r²SCAN+rVV10 predicts that a loss peak (mostly the symmetric Si-H stretch of SiH2 bonded to C and Si) in the infrared difference spectrum (after less before, reacting groups only, field normal to the surface, 20 cm-1 line width) of the step SiH2CH3* → SiH* + CH4(g) (at two bonded surface atoms (Si-SiH2CH3 and Si-H)) on Si(110) with adsorbed H covering the rest of the surface (1.3 nm² supercell) (remark: not checked against measurements; this method's intensities are noisy on Si and Ge, and weak ones by twofold or more; the product may have lower forms) has an infrared intensity lost (per cell, as that of one line of the same height) of 6.1 km/mol.
r²SCAN+rVV10 gives a loss peak (mostly the bend of OH bonded to Hf and Si) in the infrared difference spectrum (after less before, reacting groups only, field normal to the surface, 20 cm-1 line width) of the step O-HfCl3* + NH3 → O-HfCl2(NH2)* + HCl (earlier: HfCl4 binds at O-H and loses Cl as HCl) on α-cristobalite SiO2(101) with 4.9 single silanols per nm² (1.6 nm² cell) (remark: not checked against measurements; the product may have lower forms) an infrared intensity lost (per cell, as that of one line of the same height) of 110 km/mol.
r²SCAN+rVV10 gives a loss peak (mostly the N-H stretch of weakly hydrogen-bonded NH bonded to three Al) in the infrared difference spectrum (after less before, reacting groups only, field normal to the surface, 20 cm-1 line width) of the step N-H* + MoO2Cl2 → N-MoO2Cl* + HCl on AlN(10-10), with one NH2 on each top Al and one H on each top N (0.9 nm² cell) (remark: not checked against measurements; the product may have lower forms) an infrared intensity lost (per cell, as that of one line of the same height) of 18 km/mol.
r²SCAN+rVV10 predicts that a loss peak (mostly the O-H stretch of OH bonded to three Mg) in the infrared difference spectrum (after less before, reacting groups only, field normal to the surface, 20 cm-1 line width) of the step O-H* + HfCl4 → O-HfCl3* + HCl on hydroxylated MgO(111), with 13.1 bridging OH per nm² (0.9 nm² supercell) (remark: not checked against measurements; the product may have lower forms) has an infrared intensity lost (per cell, as that of one line of the same height) of 14 km/mol.
r²SCAN+rVV10 gives a loss peak (mostly the O-H stretch of OH bonded to Hf) in the infrared difference spectrum (after less before, reacting groups only, field normal to the surface, 20 cm-1 line width) of the step OH* + aniline → NHPh* + H2O on hydroxylated (-111)-oriented monoclinic HfO2 surface with 2.3 × 10¹⁴ terminal and 2.3 × 10¹⁴ bridging OH per cm² (1.3 nm² supercell) (remark: not checked against measurements; the product may have lower forms) an infrared intensity lost (per cell, as that of one line of the same height) of 13 km/mol.
r²SCAN+rVV10 gives a loss peak (mostly the scissor of NH2 bonded to Si) in the infrared difference spectrum (after less before, reacting groups only, field normal to the surface, 20 cm-1 line width) of the step N-HfCl3* + NH3 → N-HfCl2(NH2)* + HCl (earlier: HfCl4 binds at N-H and loses Cl as HCl) on β-Si3N4(0001) with 6.0 NH2 and 6.0 NH per nm² (1.5 nm² cell) (remark: not checked against measurements; the product may have lower forms) an infrared intensity lost (per cell, as that of one line of the same height) of 22 km/mol.